Computed values

With transition-state theory on optB88-vdW//r2SCAN+rVV10 (no better than guessing on published processes), we obtain for the initial uptake of (diisopropylamino)silane after the inhibitor aniline (100 Pa; a layer with a one-molecule gap in each cell wherever it stays) on bare copper(111) versus amorphous SiO2, OH coverage 4.1 nm⁻² (precursor at 10 Pa) (remark: r2SCAN+rVV10 missed its lab check on sticking probabilities; first steps on ideal surfaces, not a film's selectivity; one patch of a glass that a learned potential made; the reference surface relaxed to a lower form; the slab has a lower form; this approach missed its lab check on selectivity; uptake on Cu(111) is rough) a log10 of the ratio of the uptake rate on Cu(111) to that on SiO2 at 150 °C of 0.0, a log10 of the ratio of the uptake rate on Cu(111) to that on SiO2 at 250 °C of 0.0 and a log10 of the ratio of the uptake rate on Cu(111) to that on SiO2 at 350 °C of 0.1.